Calculated properties

Ba11(CN2)2N6 (space group Pnn2), temperature: 900, bands: hse06, carriers: holes, doping: 19 by r2SCAN's bands fitted to HSE06's (with spin-orbit coupling) -> input bandgap (HSE06+SOC) 1.18 eV
ZnPdF6 (space group R-3) by r2SCAN's bands fitted to HSE06's (with spin-orbit coupling) -> input bandgap (HSE06+SOC) 3.93 eV
Bi2In4S9 (space group P-3c1) by r2SCAN's bands fitted to HSE06's (with spin-orbit coupling) -> input bandgap (HSE06+SOC) 1.68 eV
Mg2ZnAs2 (space group P3m1), temperature: 900, bands: hse06, carriers: holes, doping: 19 by r2SCAN's bands fitted to HSE06's (with spin-orbit coupling) -> input bandgap (HSE06+SOC) 1.07 eV
Ga4Se3 (space group Pnnm) by r2SCAN's bands fitted to HSE06's (with spin-orbit coupling) -> input bandgap (HSE06+SOC) 1.09 eV
CuGa3P2Se2 (space group Fmm2), temperature: 600, bands: hse06, carriers: holes, doping: 19 by r2SCAN's bands fitted to HSE06's (with spin-orbit coupling) -> input bandgap (HSE06+SOC) 1.25 eV
MgZn2P2 (space group P-3m1) by r2SCAN's bands fitted to HSE06's (with spin-orbit coupling) -> input bandgap (HSE06+SOC) 1.22 eV
NaInSn2 (space group P212121), temperature: 300, bands: hse06, carriers: electrons, doping: 19 by r2SCAN's bands fitted to HSE06's (with spin-orbit coupling) -> input bandgap (HSE06+SOC) 0.45 eV
ZnGaPS (space group R3m) by r2SCAN's bands fitted to HSE06's (with spin-orbit coupling) -> input bandgap (HSE06+SOC) 2.75 eV
SrBi2Te4 (space group R-3m) by r2SCAN's bands fitted to HSE06's (with spin-orbit coupling) -> input bandgap (HSE06+SOC) 0.09 eV
MgCdZn2O4 (space group Pc), temperature: 900, bands: hse06, carriers: electrons, doping: 19 by r2SCAN's bands fitted to HSE06's (with spin-orbit coupling) -> input bandgap (HSE06+SOC) 2.60 eV
CaZn2P2 (space group P-3m1) by r2SCAN's bands fitted to HSE06's (with spin-orbit coupling) -> input bandgap (HSE06+SOC) 1.49 eV
AgZnGaSe3 (space group Cm) by r2SCAN's bands fitted to HSE06's (with spin-orbit coupling) -> input bandgap (HSE06+SOC) 1.14 eV
Mg14CdZnO16 (space group P4/mmm) by r2SCAN's bands fitted to HSE06's (with spin-orbit coupling) -> input bandgap (HSE06+SOC) 4.55 eV
WSeS (space group P-3m1) by r2SCAN's bands fitted to HSE06's (with spin-orbit coupling) -> input bandgap (HSE06+SOC) 1.39 eV
HgZn3S4 (space group Pmn21) by r2SCAN's bands fitted to HSE06's (with spin-orbit coupling) -> input bandgap (HSE06+SOC) 2.40 eV
BaAgTeF (space group P4/nmm) by r2SCAN's bands fitted to HSE06's (with spin-orbit coupling) -> input bandgap (HSE06+SOC) 2.27 eV
chalcopyrite ZnSnP2 (space group I-42d) by r2SCAN's bands fitted to HSE06's (with spin-orbit coupling) -> input bandgap (HSE06+SOC) 1.88 eV
BaCaSn (space group Pnma) by r2SCAN's bands fitted to HSE06's (with spin-orbit coupling) -> input bandgap (HSE06+SOC) 0.56 eV
Ga4Sb3As (space group P-43m) by r2SCAN's bands fitted to HSE06's (with spin-orbit coupling) -> input bandgap (HSE06+SOC) 0.27 eV
AgZn2InSe4 (space group I-42m) by r2SCAN's bands fitted to HSE06's (with spin-orbit coupling) -> input bandgap (HSE06+SOC) 1.40 eV
Mg2SnSiP4 (space group I-4) by r2SCAN's bands fitted to HSE06's (with spin-orbit coupling) -> input bandgap (HSE06+SOC) 2.33 eV
NaZn2InTe4 (space group I-42m) by r2SCAN's bands fitted to HSE06's (with spin-orbit coupling) -> input bandgap (HSE06+SOC) 1.56 eV
Y3CuGeSe7 (space group P63) by r2SCAN's bands fitted to HSE06's (with spin-orbit coupling) -> input bandgap (HSE06+SOC) 1.96 eV
Mg2ZnSe2S (space group Cmc21) by r2SCAN's bands fitted to HSE06's (with spin-orbit coupling) -> input bandgap (HSE06+SOC) 3.50 eV
BiMgO3 (space group R3) by r2SCAN's bands fitted to HSE06's (with spin-orbit coupling) -> input bandgap (HSE06+SOC) 1.97 eV
argutite (GeO2) by r2SCAN's bands fitted to HSE06's (with spin-orbit coupling) -> input bandgap (HSE06+SOC) 3.82 eV
LuZnGaO4 (space group P2/m), temperature: 600, bands: hse06, carriers: holes, doping: 19 by r2SCAN's bands fitted to HSE06's (with spin-orbit coupling) -> input bandgap (HSE06+SOC) 3.86 eV
Cs2SnSe3 (space group C2/m) by r2SCAN's bands fitted to HSE06's (with spin-orbit coupling) -> input bandgap (HSE06+SOC) 2.75 eV